DFT results

wurtzite CdSe (P63mc) with Br on 6.25% of the Se sites (1.1×10²¹ cm⁻³), periodic array of neutral dopants, at the undoped r2SCAN+rVV10 lattice, no spin-orbit coupling | LAK on r2SCAN geometries (remark: the same calculation in HSE06 missed its lab check) | Fermi energy referenced to the VBM 2.778 eV | upward shift of the absorption onset energy 1.390 eV | electron optical effective mass 0.478 m₀ | unscreened plasma frequency 1.78 eV
CdTe (F-43m) with Br replacing 1.56% of the Te atoms (2.3×10²⁰ cm⁻³), non-SOC calculation, ordered array of charge-neutral dopants, undoped r2SCAN+rVV10 cell parameters | r²SCAN (remark: the same calculation in HSE06 missed its lab check) | Fermi energy referenced to the VBM 1.920 eV | upward shift of the absorption onset energy 0.785 eV | electron optical effective mass 0.283 m₀ | unscreened plasma frequency 1.05 eV
cubic BN (F-43m) with a 6.25% Se fraction on the N sublattice (5.3×10²¹ cm⁻³), periodic dopants in the neutral charge state, lattice vectors of the r2SCAN-relaxed undoped host, spin-orbit effects omitted | r²SCAN (remark: the same calculation in HSE06 missed its lab check; the Fermi level is uncertain) | Fermi energy referenced to the VBM 5.269 eV
In_Mg-doped MgZnO₂ (Pmc21) at 6.25% site fraction, 1.3×10²¹ In/cm³, chemically ordered alloy, periodic neutral impurities, r2SCAN lattice of the undoped host, spin-orbit coupling neglected | TASK on r2SCAN geometries (remark: the same calculation in HSE06 missed its lab check; the Fermi level is uncertain) | Fermi energy referenced to the VBM 4.209 eV | upward shift of the absorption onset energy 0.442 eV
cubic BN (F-43m) with S on 6.25% of the N sites (5.3×10²¹ cm⁻³), periodic array of neutral dopants, at the undoped r2SCAN lattice, no spin-orbit coupling | TASK on r2SCAN geometries (remark: the same calculation in HSE06 missed its lab check; the Fermi level is uncertain) | Fermi energy referenced to the VBM 5.954 eV
AlP (F-43m) with Si replacing 3.12% of the Al atoms (7.6×10²⁰ cm⁻³), periodic dopants in the neutral charge state, lattice vectors of the r2SCAN-relaxed undoped host, spin-orbit effects omitted | HSE06 on r2SCAN geometries (remark: this method missed its lab check) | Fermi energy referenced to the VBM 2.586 eV | electron optical effective mass 0.421 m₀ | unscreened plasma frequency 1.58 eV
heavily Sb-doped In₂O₃ (Ia-3) with 3.12% substitution on the In sublattice (9.5×10²⁰ cm⁻³), r2SCAN cell dimensions of the dopant-free crystal, periodic neutral dopants on 6-coordinate sites with O ligands, local point group -3, spin-orbit effects excluded | HSE06 on r2SCAN geometries (remark: this method missed its lab check; another form is close in energy, and other methods may prefer it; the Fermi level is uncertain) | Fermi energy referenced to the VBM 4.018 eV | upward shift of the absorption onset energy 1.458 eV
InAlP2 (P-4m2) with Si on 6.25% of the Al sites (6.8×10²⁰ cm⁻³), ordered alloy, periodic array of neutral dopants, at the undoped r2SCAN lattice, no spin-orbit coupling | r²SCAN (remark: the same calculation in HSE06 missed its lab check; the sampled k-points may miss some valleys) | Fermi energy referenced to the VBM 2.112 eV | electron optical effective mass 0.476 m₀ | unscreened plasma frequency 1.40 eV
InN (space group P63mc) with 2.78% O occupancy of the N sites (8.9×10²⁰ O atoms per cm³), periodic dopants in the neutral charge state, lattice vectors of the r2SCAN-relaxed undoped host, spin-orbit effects omitted | TASK on r2SCAN geometries (remark: the same calculation in HSE06 missed its lab check) | Fermi energy referenced to the VBM 2.031 eV | upward shift of the absorption onset energy 1.609 eV | electron optical effective mass 0.393 m₀ | unscreened plasma frequency 1.77 eV
InGaZnO4 (R3m) with B on 11.1% of the Zn sites (1.4×10²¹ cm⁻³), crystal with Ga and Zn in separate layers, periodic array of neutral dopants, at the undoped r2SCAN lattice, site symmetry m, no spin-orbit coupling | r²SCAN (remark: the same calculation in HSE06 missed its lab check; another form is close in energy, and other methods may prefer it) | Fermi energy referenced to the VBM 3.076 eV | upward shift of the absorption onset energy 1.340 eV | electron optical effective mass 0.476 m₀ | unscreened plasma frequency 1.99 eV
heavily Re-doped In₂O₃ (Ia-3) with 3.12% substitution on the In sublattice (9.5×10²⁰ cm⁻³), r2SCAN cell dimensions of the dopant-free crystal, periodic neutral dopants on 6-coordinate sites with O ligands, local point group -3, spin-orbit effects excluded | r²SCAN (remark: the same calculation in HSE06 missed its lab check) | Fermi energy referenced to the VBM 2.895 eV | upward shift of the absorption onset energy 1.252 eV | electron optical effective mass 0.407 m₀ | unscreened plasma frequency 1.80 eV
3C polytype of SiC (F-43m) with selenium substituting for 6.25% of the carbon at a dopant density of 3.0×10²¹ cm⁻³, periodic dopants in the neutral charge state, lattice vectors of the r2SCAN-relaxed undoped host, spin-orbit effects omitted | LAK on r2SCAN geometries (remark: the same calculation in HSE06 missed its lab check; the Fermi level is uncertain) | Fermi energy referenced to the VBM 2.867 eV